Calculated properties

antiparallel SnSe₂/HfSe₂ heterobilayer with AbC BaC stacking (SnSe₂ on top), stacking listed bottom to top, anions in uppercase, layers strained to a common in-plane lattice constant
functional: HSE06-D3(BJ) on r²SCAN+rVV10 geometries
remark: not checked against measurements; sensitive to the layer spacing, which this method didn't relax
total energy relative to the AbC AcB stacking: 15.51 meV per unit cell

an antiparallel bilayer of SnSe2 on ZrSe2 with its upper layer shifted 7/12 of the cell's long diagonal from AbC CbA stacking, sites lettered from the bottom, anions in capitals, strained to a common lattice, AbC AcB is at 1/3
functional: r²SCAN+rVV10
remark: not checked against measurements
total energy relative to the AbC AcB stacking: 18.25 meV per unit cell
distance from the top atomic plane of the lower layer to the bottom atomic plane of the upper layer: 3.237 angstrom
dipole potential step (upper vacuum relative to lower vacuum): -16.8 mV

intermediate structure of antiparallel bilayer SnS₂ halfway between its AbC-AcB and AbC-BaC states, under +2% biaxial strain, stacking listed bottom to top, anions in uppercase
functional: optB86b-vdW
remark: not checked against measurements; sensitive to the choice of valence shells
total energy relative to the AbC AcB stacking: 21.91 meV per unit cell
distance from the top atomic plane of the lower layer to the bottom atomic plane of the upper layer: 3.048 angstrom

an antiparallel bilayer of HfSe2 midway between AbC AcB and AbC BaC stacking, at +4% biaxial strain, sites lettered from the bottom, anions in capitals
functional: r²SCAN+rVV10
remark: not checked against measurements
total energy relative to the AbC AcB stacking: 14.06 meV per unit cell
distance from the top atomic plane of the lower layer to the bottom atomic plane of the upper layer: 3.297 angstrom

antiparallel bilayer of ZrSe2 with its upper layer shifted 5/12 of the cell's long diagonal from AbC CbA stacking, sites lettered from the bottom, anions in capitals, AbC AcB is at 1/3
functional: r²SCAN+rVV10
remark: not checked against measurements
total energy relative to the AbC AcB stacking: 7.38 meV per unit cell
distance from the top atomic plane of the lower layer to the bottom atomic plane of the upper layer: 3.209 angstrom
dipole potential step (upper vacuum relative to lower vacuum): 44.0 mV

antiparallel bilayer of PtSe2 on HfS2 in AbC CbA stacking, stacking listed bottom to top, anions in uppercase, layers strained to a common in-plane lattice constant
functional: rev-vdW-DF2
remark: not checked against measurements; sensitive to the choice of valence shells
total energy relative to the AbC AcB stacking: 73.51 meV per unit cell
distance from the top atomic plane of the lower layer to the bottom atomic plane of the upper layer: 3.590 angstrom

an antiparallel bilayer of HfS2 with its upper layer shifted 5/12 of the cell's long diagonal from AbC CbA stacking, at +4% biaxial strain, sites lettered from the bottom, anions in capitals, AbC AcB is at 1/3
functional: r²SCAN+rVV10
remark: not checked against measurements
total energy relative to the AbC AcB stacking: 7.41 meV per unit cell
distance from the top atomic plane of the lower layer to the bottom atomic plane of the upper layer: 3.149 angstrom
dipole potential step (upper vacuum relative to lower vacuum): -1.1 mV

antiparallel bilayer of SnS2 on HfS2 midway between AbC AcB and AbC BaC stacking, stacking listed bottom to top, anions in uppercase, layers strained to a common in-plane lattice constant
functional: rev-vdW-DF2
remark: not checked against measurements; sensitive to the choice of valence shells
total energy relative to the AbC AcB stacking: 19.43 meV per unit cell
distance from the top atomic plane of the lower layer to the bottom atomic plane of the upper layer: 3.097 angstrom

an antiparallel bilayer of PtSe2 on SnS2 midway between AbC AcB and AbC BaC stacking, sites lettered from the bottom, anions in capitals, strained to a common lattice
functional: r²SCAN+rVV10
remark: not checked against measurements
total energy relative to the AbC AcB stacking: 21.56 meV per unit cell
distance from the top atomic plane of the lower layer to the bottom atomic plane of the upper layer: 3.209 angstrom
dipole potential step (upper vacuum relative to lower vacuum): -41.1 mV

antiparallel bilayer of PtSe2 on ZrS2 in AbC CbA stacking, stacking listed bottom to top, anions in uppercase, layers strained to a common in-plane lattice constant
functional: rev-vdW-DF2
remark: not checked against measurements; sensitive to the choice of valence shells
total energy relative to the AbC AcB stacking: 76.11 meV per unit cell
distance from the top atomic plane of the lower layer to the bottom atomic plane of the upper layer: 3.548 angstrom

antiparallel bilayer of HfS2 on ZrS2 midway between AbC AcB and AbC BaC stacking, stacking listed bottom to top, anions in uppercase, layers strained to a common in-plane lattice constant
functional: optB86b-vdW
remark: not checked against measurements; sensitive to the choice of valence shells
total energy relative to the AbC AcB stacking: 12.86 meV per unit cell
distance from the top atomic plane of the lower layer to the bottom atomic plane of the upper layer: 3.093 angstrom

intermediate structure of antiparallel bilayer PtSe₂ halfway between its AbC-AcB and AbC-BaC states, sites labeled bottom to top, uppercase for anions and lowercase for cations
functional: rev-vdW-DF2
remark: not checked against measurements; sensitive to the choice of valence shells
total energy relative to the AbC AcB stacking: 30.43 meV per unit cell
distance from the top atomic plane of the lower layer to the bottom atomic plane of the upper layer: 2.961 angstrom

intermediate structure of antiparallel bilayer PtS₂ halfway between its AbC-AcB and AbC-BaC states, under +4% biaxial strain, stacking listed bottom to top, anions in uppercase
functional: r²SCAN+rVV10
remark: not checked against measurements
total energy relative to the AbC AcB stacking: 27.42 meV per unit cell
distance from the top atomic plane of the lower layer to the bottom atomic plane of the upper layer: 2.941 angstrom

an antiparallel bilayer of SnSe2 midway between AbC AcB and AbC BaC stacking, at -2% biaxial strain, sites lettered from the bottom, anions in capitals
functional: rev-vdW-DF2
remark: not checked against measurements; sensitive to the choice of valence shells
total energy relative to the AbC AcB stacking: 21.55 meV per unit cell
distance from the top atomic plane of the lower layer to the bottom atomic plane of the upper layer: 3.117 angstrom

an antiparallel bilayer of PtSe2 on HfSe2 in AbC BaC stacking, sites lettered from the bottom, anions in capitals, strained to a common lattice
functional: r²SCAN+rVV10
remark: not checked against measurements
total energy relative to the AbC AcB stacking: 15.85 meV per unit cell
distance from the top atomic plane of the lower layer to the bottom atomic plane of the upper layer: 3.167 angstrom
dipole potential step (upper vacuum relative to lower vacuum): -163.8 mV
rigid-layer shear mode frequency: 11.3 cm-1
LB mode frequency (rigid-layer approximation): 24.6 cm-1
interlayer electron transfer (bottom to top): 4.77 ×10¹² cm⁻²

an antiparallel bilayer of HfSe2 on ZrSe2 in AbC BaC stacking, sites lettered from the bottom, anions in capitals, strained to a common lattice
functional: DFT-LDA
remark: not checked against measurements; rough, as the gap is nearly or fully closed
total energy relative to the AbC AcB stacking: 4.14 meV per unit cell
distance from the top atomic plane of the lower layer to the bottom atomic plane of the upper layer: 2.961 angstrom
dipole potential step (upper vacuum relative to lower vacuum): -74.5 mV
rigid-layer shear mode frequency: 12.1 cm-1
LB mode frequency (rigid-layer approximation): 31.7 cm-1